DFT results

crystal & space group & case & functional & remark & isotropic ²⁷Al HFCC [MHz] & ²⁷Al anisotropic hyperfine constant b (A∥ = a + 2b) [MHz] \\
\hline
α-aluminum oxide & - & complex of a substitutional nitrogen impurity at the oxygen site and copper at an interstitial site, charge +1, spin 1/2, about C1 symmetry, nucleus: Al with 5 O at 1.83 to 2.12 Å and 1 N at 1.88 Å, 2.8 Å from the atom with the most spin & DD-PBE0 on HSE06 geometries & the isotropic part lacks core polarization & -7.40 & 0.61 \\
wurtzite aluminum nitride & P6$_{3}$mc & complex of a substitutional zinc impurity at the aluminum site and a substitutional zinc impurity at the aluminum site, charge +1, spin 3/2, about Cs symmetry, nucleus: Al with 4 N at 1.88 to 1.89 Å, 3.73 Å from the atom with the most spin, mean of 2 alike & PBEsol on HSE06 geometries & rough, as it's sensitive to the k-mesh; the isotropic part lacks core polarization & -4.51 & 0.59 \\